DFT results

the reaction Ru(hfac)2(CO)2* → Ru(CF3C(O)CC(CF3)O)(hfac)(CO)2* + H* on Ru(0001) precovered with 15.7 Zn per nm² (1.59 nm² cell, hfac: hexafluoroacetylacetonate) was studied in harmonic transition-state theory on RPBE//rev-vdW-DF2 (remark: the barrier may be too high, as the path starts above the reactants' lowest state; may be too fast, as any rise to the separated fragments isn't counted; the reactant is unbound in this method, so this means little), where its log10 of the forward rate constant in s⁻¹ (200 °C) equals -33.6, its log10 of the forward rate constant in s⁻¹ (300 °C) equals -25.5 and its log10 of the forward rate constant in s⁻¹ (400 °C) equals -19.8.
the reaction Ru(acac)2(CO)2* → Ru(CH3C(O)CC(CH3)O)(acac)(CO)2* + H* on Al-terminated RuAl(100) precovered with 2.5 CH3 per nm² (1.61 nm² cell, acac: acetylacetonate) was studied in harmonic transition-state theory on rev-vdW-DF2 (remark: this method missed its lab check on clean surfaces' barriers; the barrier may be far too high, as the path may not begin at the reactant's lowest pose; may be too fast, as any rise to the separated fragments isn't counted), where its log10 of the forward rate constant in s⁻¹ (200 °C) equals -1.2, its log10 of the forward rate constant in s⁻¹ (300 °C) equals 1.3 and its log10 of the forward rate constant in s⁻¹ (400 °C) equals 3.0.
the reaction Rh(CH2CHCH2)(CO)2* → Rh(CO)2* + CH2CHCH2* on Rh(111) precovered with 7.9 CO per nm² (1.01 nm² cell) was studied in harmonic transition-state theory on optB88-vdW//rev-vdW-DF2 (remark: the same calculation in rev-vdW-DF2 missed its lab check on clean surfaces' barriers; the barrier may be too high, as the path starts above the reactants' lowest state; the layer rearranges into a higher form than its reference, and a lower one may exist; a lower path may have been missed; may be too fast, as any rise to the separated fragments isn't counted), where its log10 of the forward rate constant in s⁻¹ (200 °C) equals -5.4, its log10 of the forward rate constant in s⁻¹ (300 °C) equals -1.7, its log10 of the forward rate constant in s⁻¹ (400 °C) equals 1.0 and its log10 of the reaction probability per collision from the gas (300 °C, if the layer doesn't block it) equals -3.1.
Within harmonic transition-state theory on optB88-vdW//rev-vdW-DF2, the reaction Mo(PhEt)2* + O* → Mo(PhEt)* + cyclo[C(CH2CH3)(O)CHCHCHCHCH]* on Mo(110) precovered with 9.1 O per nm² (1.75 nm² cell, PhEt: ethylbenzene) (remark: the same calculation in rev-vdW-DF2 missed its lab check on clean surfaces' barriers; includes a transfer of charge that depends on the cell, and is probably overstated; the path may rise further; only an estimate, as no saddle converged; may be too fast, as any rise to the separated fragments isn't counted) is found to have a log10 of the forward rate constant in s⁻¹ (200 °C, per site at unit coverages) of -6.6, a log10 of the forward rate constant in s⁻¹ (300 °C, per site at unit coverages) of -3.3 and a log10 of the forward rate constant in s⁻¹ (400 °C, per site at unit coverages) of -1.0.
*CH3CHCHC → *CH3CCHC + *H over Ir(100) was studied in harmonic transition-state theory on optB88-vdW//rev-vdW-DF2 (remark: the same calculation in rev-vdW-DF2 missed its lab check on barriers), where its log10 of the forward rate constant in s⁻¹ (200 °C) equals 6.9, its log10 of the forward rate constant in s⁻¹ (300 °C) equals 8.0, its log10 of the forward rate constant in s⁻¹ (400 °C) equals 8.7 and its log10 of the backward rate constant in s⁻¹ (300 °C, per site at unit coverages) equals 5.7.
Within harmonic transition-state theory on r2SCAN+rVV10//rev-vdW-DF2, the reaction AlH(CH3)2* → AlH(CH3)* + CH3* on Al/Ni-terminated NiAl(110) precovered with 22.4 Ni per nm² (0.94 nm² cell) (remark: the same calculation in rev-vdW-DF2 missed its lab check on clean surfaces' barriers; the surface itself rearranges; may include the slab's own magnetism; the program warned about an electronic state; the layer rearranges into a higher form than its reference, and a lower one may exist; an adsorbed state may be short-lived; it may split as it lands) is found to have a log10 of the forward rate constant in s⁻¹ (200 °C) of 9.7, a log10 of the forward rate constant in s⁻¹ (300 °C) of 10.3 and a log10 of the forward rate constant in s⁻¹ (400 °C) of 10.7.
Within harmonic transition-state theory on rev-vdW-DF2, SiH3Cl* → SiH2Cl* + H* on Ni/Si-terminated NiSi(111) with 1.3 iPr-amd per nm² (1.54 nm² cell, iPr-amd: N,N'-diisopropylacetamidinate) (remark: this method missed its lab check on clean surfaces' barriers; an adsorbed state may be short-lived; getting through the layer probably has a higher barrier; no saddle, as the path falls straight to the products) is found to have a log10 of the forward rate constant in s⁻¹ (200 °C) of 9.9, a log10 of the forward rate constant in s⁻¹ (300 °C) of 10.1 and a log10 of the forward rate constant in s⁻¹ (400 °C) of 10.3.
Within harmonic transition-state theory on optB88-vdW//rev-vdW-DF2, the splitting of surface-bound SiCl3OH into surface-bound SiCl2OH and one chlorine adatom on the molybdenum/silicon-terminated (110) face of tetragonal MoSi2 (remark: the same calculation in rev-vdW-DF2 missed its lab check on barriers) is found to have a log10 of the forward rate constant in s⁻¹ (200 °C) of 12.3, a log10 of the forward rate constant in s⁻¹ (300 °C) of 12.3, a log10 of the forward rate constant in s⁻¹ (400 °C) of 12.3, a log10 of the backward rate constant in s⁻¹ (300 °C, per site at unit coverages) of 8.4 and a log10 of the reaction probability per collision from the gas (300 °C) of 0.0.
the reaction Ni(CH2CHCH2)(Cp)* + H* → Ni(Cp)* + CH3CHCH2* on Ni-terminated δ-Ni2Si(100) (axes b < a < c) was studied in harmonic transition-state theory on optB88-vdW//rev-vdW-DF2 (remark: the same calculation in rev-vdW-DF2 missed its lab check on barriers; an adsorbate's ring lies on the surface, and has nearly left its metal; only an estimate, as no saddle converged), where its log10 of the forward rate constant in s⁻¹ (200 °C, per site at unit coverages) equals 6.1, its log10 of the forward rate constant in s⁻¹ (300 °C, per site at unit coverages) equals 7.4 and its log10 of the forward rate constant in s⁻¹ (400 °C, per site at unit coverages) equals 8.3.
Within harmonic transition-state theory on rev-vdW-DF2, SiClN(CH3)2* dissociation into N(CH3)2* and SiCl* on the Si/Ti-terminated Ti5Si3(0001) surface (remark: this method missed its lab check on barriers; the program warned about an electronic state) is found to have a log10 of the forward rate constant in s⁻¹ (200 °C) of 1.1, a log10 of the forward rate constant in s⁻¹ (300 °C) of 3.4, a log10 of the forward rate constant in s⁻¹ (400 °C) of 5.0 and a log10 of the backward rate constant in s⁻¹ (300 °C, per site at unit coverages) of 4.3.
the reaction HfNF3* → HfF3* + N* on Hf/N-terminated HfN(100) was studied in harmonic transition-state theory on r2SCAN+rVV10//rev-vdW-DF2 (remark: the same calculation in rev-vdW-DF2 missed its lab check on barriers; the saddle has no imaginary mode on a rigid slab), where its log10 of the forward rate constant in s⁻¹ (200 °C) equals -22.0, its log10 of the forward rate constant in s⁻¹ (300 °C) equals -15.8, its log10 of the forward rate constant in s⁻¹ (400 °C) equals -11.4 and its log10 of the backward rate constant in s⁻¹ (300 °C, per site at unit coverages) equals 7.0.
Within harmonic transition-state theory on r2SCAN+rVV10//rev-vdW-DF2, the decomposition of SiH2I2* to SiHI2* + H* over Co/Si-terminated CoSi(100) in the presence of preadsorbed atomic chlorine (8.5 atoms/nm²) (A = 1.17 nm²) (remark: the same calculation in rev-vdW-DF2 missed its lab check on clean surfaces' barriers; the surface itself rearranges; it may split as it lands; the layer rearranges into a higher form than its reference, and a lower one may exist; the slab's lower magnetic state isn't used) is found to have a log10 of the forward rate constant in s⁻¹ (200 °C) of -4.2, a log10 of the forward rate constant in s⁻¹ (300 °C) of -1.3 and a log10 of the forward rate constant in s⁻¹ (400 °C) of 0.7.
CH3NH* → CH2NH* + H* on D0₂₃-ZrAl3(110), Al-terminated was studied in harmonic transition-state theory on rev-vdW-DF2 (remark: this method missed its lab check on barriers), where its log10 of the forward rate constant in s⁻¹ (200 °C) equals -7.2, its log10 of the forward rate constant in s⁻¹ (300 °C) equals -3.7, its log10 of the forward rate constant in s⁻¹ (400 °C) equals -1.3 and its log10 of the backward rate constant in s⁻¹ (300 °C, per site at unit coverages) equals 3.6.
Within harmonic transition-state theory on optB88-vdW//rev-vdW-DF2, CNH* → NH* + C* on Pt(111) (remark: the same calculation in rev-vdW-DF2 missed its lab check on barriers; the saddle has no imaginary mode on a rigid slab; a much lower path may exist) is found to have a log10 of the forward rate constant in s⁻¹ (200 °C) of -10.7, a log10 of the forward rate constant in s⁻¹ (300 °C) of -6.9, a log10 of the forward rate constant in s⁻¹ (400 °C) of -4.1 and a log10 of the backward rate constant in s⁻¹ (300 °C, per site at unit coverages) of -3.5.
the reaction MoBr4* + Si* → MoBr3* + SiBr* on Si-terminated Mo3Si(110) precovered with 8.9 Si per nm² (1.35 nm² cell) was studied in harmonic transition-state theory on rev-vdW-DF2 (remark: this method missed its lab check on clean surfaces' barriers; an adsorbed state may be short-lived; only an estimate, as no saddle converged; may be too fast, as any rise to the separated fragments isn't counted), where its log10 of the forward rate constant in s⁻¹ (200 °C, per site at unit coverages) equals 4.6, its log10 of the forward rate constant in s⁻¹ (300 °C, per site at unit coverages) equals 6.1 and its log10 of the forward rate constant in s⁻¹ (400 °C, per site at unit coverages) equals 7.1.
the reaction Ni(iPr-amd)2* + H* → Ni(iPr-amd)* + HiPr-amd* on Al-terminated Ni2Al3(10-11) (HiPr-amd: N,N'-diisopropylacetamidine, iPr-amd: N,N'-diisopropylacetamidinate) was studied in harmonic transition-state theory on r2SCAN+rVV10//rev-vdW-DF2 (remark: the same calculation in rev-vdW-DF2 missed its lab check on barriers; the barrier may be far too high, as the path may not begin at the reactant's lowest pose), where its log10 of the forward rate constant in s⁻¹ (200 °C, per site at unit coverages) equals -5.8, its log10 of the forward rate constant in s⁻¹ (300 °C, per site at unit coverages) equals -2.4, its log10 of the forward rate constant in s⁻¹ (400 °C, per site at unit coverages) equals 0.0 and its log10 of the backward rate constant in s⁻¹ (300 °C, per site at unit coverages) equals -8.0.
Within harmonic transition-state theory on r2SCAN+rVV10//rev-vdW-DF2, the dissociation of adsorbed TaBr5 into adsorbed TaBr4 and Br on the H-covered, Si-terminated TaSi2(10-12) surface (13.8 H nm⁻²) (A = 1.53 nm²) (remark: the same calculation in rev-vdW-DF2 missed its lab check on clean surfaces' barriers; it may split as it lands; may be too fast, as any rise to the separated fragments isn't counted) is found to have a log10 of the forward rate constant in s⁻¹ (200 °C) of 4.9, a log10 of the forward rate constant in s⁻¹ (300 °C) of 6.2 and a log10 of the forward rate constant in s⁻¹ (400 °C) of 7.1.
Within harmonic transition-state theory on RPBE//rev-vdW-DF2, the Si2Cl6* → SiCl2SiCl3* + Cl* step on Si-terminated CoSi2(111) at an N,N'-diisopropylacetamidinate (iPr-amd) precoverage of 1.3 nm⁻² (1.49 nm² cell, iPr-amd: N,N'-diisopropylacetamidinate) (remark: may be too fast, as any rise to the separated fragments isn't counted; the reactant is unbound in this method, so this means little) is found to have a log10 of the forward rate constant in s⁻¹ (200 °C) of -6.9, a log10 of the forward rate constant in s⁻¹ (300 °C) of -3.5 and a log10 of the forward rate constant in s⁻¹ (400 °C) of -1.2.
the reaction Al(Me-amd)(CH3)* → Al(CH3)* + Me-amd* on Al/Cu-terminated θ-CuAl2(101) (Me-amd: N,N'-dimethylacetamidinate) was studied in harmonic transition-state theory on rev-vdW-DF2 (remark: this method missed its lab check on barriers), where its log10 of the forward rate constant in s⁻¹ (200 °C) equals 6.6, its log10 of the forward rate constant in s⁻¹ (300 °C) equals 7.5, its log10 of the forward rate constant in s⁻¹ (400 °C) equals 8.0 and its log10 of the backward rate constant in s⁻¹ (300 °C, per site at unit coverages) equals 10.2.
Within harmonic transition-state theory on rev-vdW-DF2, the reaction Ti(CH3)Cl3* + Al* → Ti(CH3)Cl2* + AlCl* on Al-terminated γ-TiAl(110) precovered with 17.5 Al per nm² (A = 1.37 nm²) (remark: this method missed its lab check on clean surfaces' barriers; only an estimate, as no saddle converged; may be too fast, as any rise to the separated fragments isn't counted) is found to have a log10 of the forward rate constant in s⁻¹ (200 °C, per site at unit coverages) of 12.9, a log10 of the forward rate constant in s⁻¹ (300 °C, per site at unit coverages) of 12.8 and a log10 of the forward rate constant in s⁻¹ (400 °C, per site at unit coverages) of 12.7.
Within harmonic transition-state theory on RPBE//rev-vdW-DF2, the reaction cyclo[CH(SiCl2)CHCHCHCH]* → cyclo[CH(SiCl)CHCHCHCH]* + Cl* on Si/Ti-terminated C54-TiSi2(131) (axes a < b < c) (remark: the saddle has no imaginary mode on a rigid slab; the barrier may be too low, as DFT didn't follow the whole path) is found to have a log10 of the forward rate constant in s⁻¹ (200 °C) of 11.8, a log10 of the forward rate constant in s⁻¹ (300 °C) of 12.0, a log10 of the forward rate constant in s⁻¹ (400 °C) of 12.1 and a log10 of the backward rate constant in s⁻¹ (300 °C, per site at unit coverages) of 7.2.